Crystal	Symmetry	Case	Theory	Remark	Result
AlBi3O	Pm-3m	-	HSE06 hybrid DFT	-	calculated band gap 0.00 eV
Cu2SSc2Te3	C2	-	r2SCAN+D3(BJ)	-	V/N 22.8 Å3/atom
Au2CuSn	P4/mmm	-	GGA-PBEsol	-	stiffness matrix element C13 117.4 GPa; stiffness matrix element C33 158.2 GPa; stiffness matrix element C44 17.42 GPa; Drude plasma energy ħω_p averaged over directions 7.684 eV; Drude ħω_p (ab-plane component) 7.544 eV; c-axis unscreened plasma energy 7.958 eV
HfSi	Cmcm	-	MS-B86bl	doubtful	average band velocity magnitude at E_F 5.425 10⁵ m/s
MoSe8W3	P-6m2	+2.4% biaxial strain in the (0001) plane, other dimensions held	r2SCAN+rVV10	-	mean nearest-neighbor separation 2.548 Å; d_min(Se–first shell) 2.545 Å; longest Se bond length in the first coordination shell 2.549 Å
Sn2AsS	R-3m	-	MACE-MPA-0 (machine-learned potential)	-	E_f -0.20 eV per atom
PtCoO2	R-3m	+2.4% biaxial strain in the (0001) plane, other dimensions held	r2SCAN meta-GGA	-	E_strained − E_unstrained 19.10 meV/atom; avg. in-plane stress (+ = tension) 11.73 GPa
CsFeGeKTe4	I222	-	PBE0-1/3	-	calculated band gap 2.50 eV
HfSnO4	Cmmm	-	WC	-	calculated band gap 2.33 eV
Ga3O8ScZn2	R-3m	on the lattice of Zn2AlGa3O8	GGA-PBEsol	-	total (electronic + ionic) dielectric constant 11.3
AsLaNi	I41md	-	HSE06 hybrid DFT	-	lowest optical phonon frequency at Γ (imaginary shown as negative) 72.39 1/cm
AgAl2Sc3Se8	R3m	-	r2SCAN meta-GGA	-	E_f -1.40 eV per atom